## monoclinic AgHg2GaS2Se2 (#8)
PBEsol results
lattice constant a: 15.04 Å
lattice constant b: 4.075 Å
lattice constant c: 7.107 Å
density: 6.740 g/cm³
mean distance to the nearest neighbour: 2.438 Å
β of the conventional cell: 115.0 °

## tetragonal Fe5Co4 (#139)
MACE-MPA-0 (machine-learned potential) results
shear modulus (Hill average): 96.22 GPa
Young's modulus (Hill average): 250.7 GPa
elastic constant C11: 282.7 GPa
elastic constant C12: 172.7 GPa
elastic constant C13: 173.4 GPa
elastic constant C33: 301.1 GPa

## Al4As3Sb (I212121), neutral Al vacancy (next to 2 As and 2 Sb), 32-atom cell, from the pure elements
r2SCAN+D4 results
defect formation energy: 3.35 eV

## Ti5Cu3Al2 (P3m1), neutral Al-on-Cu antisite (site 3 of 3), 40-atom cell, from the pure elements
PBEsol results
defect formation energy: -0.17 eV

## monoclinic ordered InP0.4As0.4Sb0.2 (#8), point defect Mg_In (next to 2 As and 2 P), 1-in-15 replacement
SG4 results
remark: doubtful: it includes the strain energy of another functional's geometry
substitution energy: -0.15 eV

## monoclinic Rb2BaO2 (#12), point defect Y_Ba, 1-in-7 replacement
PBEsol results
substitution energy: -3.48 eV

## hexagonal BaW3Se3 (#176)
PBEsol results
volume: 21.9 Å³/atom

## monoclinic CsTiTeSe (#9)
SCAN+rVV10 results
net moment: 0.25 μB/atom

## TiNi7 (P-6m2), neutral He interstitial, 24-atom cell, Ni-rich
PBEsol results
defect formation energy: 4.37 eV

## orthorhombic LaIrPtGa2 (#67), point defect Sn_Ga (5-fold site), 1-in-12 replacement
PET-MAD-S 1.6 (machine-learned potential) results
substitution energy: 0.53 eV

## tetragonal Fe2Rh8PtAuGa4 (#139)
HSE12s results
remark: doubtful: it relaxed to a cell whose proportions differ from the given one's by over 8%
theoretical band gap: 0.00 eV

## tetragonal Ca4MgAg5 (#123), point defect Hf_Ca (8-fold site), 1-in-16 replacement
r²SCAN results
lattice constant a: 3.584 Å
lattice constant c: 18.16 Å
mean distance from the doped site to its 8 nearest neighbours: 2.902 Å
change in volume per atom: -1.334 %

## tetragonal Ti5Ni3 (#123), point defect Mn_Ti (14-fold site), 1-in-20 replacement
LDA results
remark: doubtful: it includes the strain energy of another functional's geometry
substitution energy: 0.35 eV

## monoclinic RbTlCdSe2 (#12), (010)-oriented surface, 8.8-Å-thick slab
HISS results
remark: doubtful: it includes the strain energy of another functional's geometry
surface energy: 0.29 J/m2

## tetragonal ordered Hf0.5Zr1.5Pd (#99), (110)-oriented surface, 4.7-Å-thick slab
PET-MAD-S 1.6 (machine-learned potential) results
surface energy: 1.77 J/m2

## tetragonal MgSc3Ni2 (#123)
TASK results
density of states within about 0.2 eV of the Fermi level: 0.594 states/eV per atom

## orthorhombic MgYRh (#62), point defect Al_Mg, 1-in-8 replacement
optB88-vdW results
density of states within about 0.4 eV of the Fermi level: 0.535 states/eV per atom

## tetragonal Na2MgSnSe4 (#82), (100)-oriented surface, 17.2-Å-thick slab
HSE06 results
electron affinity: 3.92 eV

## tetragonal Ta2MoAlN2 (#129), point defect Va_Ta^× (site 1 of 2), 48 atoms per supercell, pure elements as reference
MS1 results
remark: doubtful: it includes the strain energy of another functional's geometry
defect formation energy: 2.28 eV

## monoclinic LaRhGe (#12), (001)-oriented surface, 20.7-Å-thick slab
r2SCAN+SOC results
remark: doubtful: it includes the strain energy of another functional's geometry
surface energy: 0.87 J/m2

## orthorhombic Fe3CoNi2Ge3 (#38)
r²SCAN results
mean distance from Ni to its 4 nearest neighbours: 2.325 Å

## hexagonal Ti6ZnAs2 (#189)
MACE-MPA-0 (machine-learned potential) results
lowest optical phonon at the zone centre (negative if imaginary): 92.68 cm⁻¹

## tetragonal NiCu3 (#139), point defect H_i^×, 32-site supercell
LDA results
density of states within about 0.4 eV of the Fermi level: 0.529 states/eV per atom

## monoclinic Ca2WO5 (#5), (001)-oriented surface, 16.1-Å-thick slab
HSEsol results
ionization energy: 6.35 eV

## cubic Cs2PoI6 (#225), (111)-oriented surface, 20.3-Å-thick slab
r²SCAN results
ionization energy: 6.05 eV

## TiPt6Sn (P4/mmm), Pb substituting for Sn, 1 in 4
HSE06 results
density of states within about 0.4 eV of the Fermi level: 0.267 states/eV per atom

## monoclinic Mg3ZnIn (#12)
HSE06 results
remark: doubtful
density of states within about 0.2 eV of the Fermi level: 0.293 states/eV per atom

## rhombohedral LaScSe2 (#166), (11-20)-oriented surface, 4.0-Å-thick slab
LDA results
remark: doubtful: it includes the strain energy of another functional's geometry
surface energy: 0.99 J/m2

## FePdSb4 (P21/c), (010) surface, 6.4 Å film
r2SCAN+rVV10 results
remark: doubtful: the cells may differ in a second way, such as a distortion that only some of them made, so their differences needn't come from the stated change
work function: 4.59 eV

## orthorhombic MgZnSn (#36), point defect Cd_Zn, 1-in-8 replacement
PBEsol results
substitution energy: 0.16 eV

## NiAs-type scandium monotelluride
r²SCAN results
density of states within about 0.2 eV of the Fermi level: 0.712 states/eV per atom
mean Fermi velocity: 3.624 10⁵ m/s

## rhombohedral ordered Rb0.5Na0.5HgBr3 (#148), (11-20)-oriented surface, 3.6-Å-thick slab
HSE06 results
remark: doubtful: the cells may differ in a second way, such as a distortion that only some of them made, so their differences needn't come from the stated change
theoretical smallest direct gap: 4.129 eV